two-thirds H-terminated, one-third I-terminated Si(111) surface held at +0.5% strain | VASP (PBE) | grafting energy (ΔE$_{graft}$): -0.247 eV per site | surface electron affinity: 4.45 eV